DFT results

Compound	Symmetry	System	Theory	Shortest chlorine-copper distance [Å]	Cl off-site displacement [Å]
Cu (copper)	Fm-3m, No. 225	Co_Cu–Cl_Cu defect pair, 108-site supercell, pair separation 3.60 Å, lattice-site separation 3.57 Å, 4 common host neighbors	r²SCAN	2.61	0.01